compound	symmetry	system	method	defect formation enthalpy ΔHf [eV]
BiSbSnTe₄	R3m, No. 160	neutral vacant Te site (Va_Te) (next to 3 Sb), 28-atom cell, from the pure elements	rev-vdW-DF2	1.69